ωB97X-D3(BJ) predicts that the gas-phase addition Ta((CH₃)₃CN)(N(CH₃)₂)3 + HCl → Ta((CH₃)₃CNH)(N(CH₃)₂)3Cl has a Hirshfeld charge on the Ta in the first reactant of 0.67 e, a H-Cl distance (reacting bond in the second reactant) of 1.28 Å and a H-Cl Mayer bond order (reacting bond in the second reactant) of 0.99.